Computed values

| compound | symmetry | case | theory | remark | E_f [eV atom⁻¹] | experiment |
|---|---|---|---|---|---|---|
| strontium lead yttrium oxide SrPbY4O8 | Amm2, No. 38 | - | MACE-MPA-0 (machine-learned potential) | - | -3.16 | - |
| Ga5PAs4 | R3m, No. 160 | - | WC | doubtful: it includes the strain energy of another functional's geometry | -0.34 | - |
| cadmium zinc selenide CdZnSe2 | P3m1, No. 156 | - | WC | - | -0.59 | - |
| gallium tantalum telluride GaTaTe4 | P2/m, No. 10 | - | r²SCAN+D3(BJ) | doubtful: it includes the strain energy of another functional's geometry | -0.24 | - |
| Si3P4 | P6_3/m, No. 176 | - | RPBE | doubtful: it includes the strain energy of another functional's geometry | 0.11 | - |
| Mg6Ni3Cu2Zn2 intermetallic | I-43m, No. 217 | - | PBE | - | -0.08 | - |
| Ba2OI2 | Ibam, No. 72 | - | vdW-DF-cx | - | -2.68 | - |
| spinel Mg2VO4 | - | spin-polarized, FM | PBEsol | - | -2.55 | - |
| scheelite-type zirconium orthogermanate | - | - | PBEsol | doubtful: it includes the strain energy of another functional's geometry | -2.66 | - |
| copper scandium gallium oxide Cu2ScGaO4 | Imm2, No. 44 | - | LDA | doubtful: it includes the strain energy of another functional's geometry | -2.11 | - |
| Sr4GeBr4 | P-43m | - | PET-OMat-S (machine-learned potential) | - | -1.52 | - |
| carborundum | P6_3mc, No. 186 | - | MACE-MPA-0 (machine-learned potential) | - | -0.28 | SiC (phase not stated): formation enthalpy = -15 kcal/mol (298 K) |
| PNbS5 | Pm | - | PBE | - | -0.37 | - |
| Cs2Zn3N2S | P6/mmm | - | PBE | - | -0.14 | - |
| RuNiAl2 | P4/mmm | - | PW91 | - | -0.71 | - |
| vanadium ruthenium niobium oxide VRu2NbO8 | Pm, No. 6 | - | PBEsol | - | -1.86 | - |
| lithium gold hydride LiAu2H6 | P321, No. 150 | - | PET-OMat-S (machine-learned potential) | - | 0.10 | - |
| Na2Ga2S3Se | Pm, No. 6 | - | PET-MAD-S 1.6 (machine-learned potential) | doubtful: it relaxed to a cell whose proportions differ from the given one's by over 8% | -0.67 | - |
| m-Ni4B3 | - | - | PBE+rVV10L | doubtful: it includes the strain energy of another functional's geometry | -0.29 | Ni4B3 (orthorhombic, Pnma): formation enthalpy = -179.1 kJ/mol, or -0.2652 eV/atom (298 K) |
| PTaO4 | Cmmm | - | r²SCAN | - | -2.12 | - |
| GaAlBN3 | Cm, No. 8 | - | r²SCAN | doubtful: it includes the strain energy of another functional's geometry | -0.68 | - |
| lithium titanium tungsten fluoride Li2TiWF12 | R-3m, No. 166 | - | PBE+D3(BJ) | - | -2.95 | - |
| cesium triiodogermanate | Pnma, No. 62 | - | MACE-MPA-0 (machine-learned potential) | - | -0.99 | - |
| hafnium zirconium sulfide Hf3ZrS8 | Cmmm, No. 65 | - | WC | doubtful: it includes the strain energy of another functional's geometry | -1.40 | - |
| CaLa4CdSe8 | I-4 | - | PET-OMat-S (machine-learned potential) | - | -1.78 | - |
| Sn2Si4C3Ge3 | P3m1, No. 156 | - | PET-OMAD-S (machine-learned potential) | - | 0.40 | - |
| wurtzite zinc monosulfide | - | initial structure: wurtzite | rSCAN | doubtful: it includes the strain energy of another functional's geometry | -0.98 | ZnS (phase not stated): formation enthalpy = -205.6 kJ/mol (298 K) |
| Al2B3As5 | R3m, No. 160 | - | LDA | doubtful: it includes the strain energy of another functional's geometry | -0.01 | - |
| thallium sodium barium iodide TlNaBa2I6 | P4/mmm, No. 123 | - | PBEsol | - | -1.33 | - |
| NbCd | Pmma | - | r²SCAN | - | 0.20 | - |
| Hg2ZnSe2Te | Immm, No. 71 | - | LDA | - | -0.22 | - |
| GeSc2Se2Te2 | P1, No. 1 | - | PBE | doubtful: it includes the strain energy of another functional's geometry | -0.94 | - |